* Ge5Sn3 (space group #156), -1.2% uniaxial strain along [0001]: PBE volume 28.2 Å³ per atom